| crystal | space group | theory | average distance from the Ta site to its 10 nearest neighbors [Å] |
|---|---|---|---|
| Ir2Ni6TaSi3 | Pm | DFT-r2SCAN | 2.573 |
| W2Ta2GeSi7 | Pm | DFT-PBEsol | 2.669 |